First-principles data

Q: What does r²SCAN+SOC give for a neutral Pt-on-Y antisite in YRhPt2 in P4/mmm (32-atom cell, from the pure elements) (remark: doubtful: it includes the strain energy of another functional's geometry)?
A: The E<sub>f</sub> is 3.7 eV.

Task: estimate the r²SCAN result for a neutral missing O atom (v<sub>O</sub>) (site 3 of 5) in Cd<sub>5</sub>B<sub>3</sub>O<sub>9</sub>Cl in Cm (36-atom host supercell).
Answer: computed widest DOS gap near the Fermi level E<sub>F</sub> 1.825 eV and computed occupied-unoccupied gap 1.825 eV

Q: What does HSE give for neutral Sr on the Cs site (Sr<sub>Cs</sub>) in Bi<sub>2</sub>MgSrCs<sub>2</sub> in P-4m2 (24-site supercell, all Δμ = 0 relative to the elemental phases) (remark: doubtful: it includes the strain energy of another functional's geometry)?
A: The E<sub>f</sub> is 0.5 eV.

Q: What does HSE give for the Zn<sub>3</sub>S<sub>2</sub>Te(1 0 0) surface in Imm2 (t<sub>film</sub> = 9.9 Å)?
A: The computed energy gap is 3.1 eV.